## In2BiSbS2 (Cm)
HSE06+D3(BJ) results
energy relative to the composition-weighted average of InSbS and InBiS in their C2/m forms: 0.986 meV atom⁻¹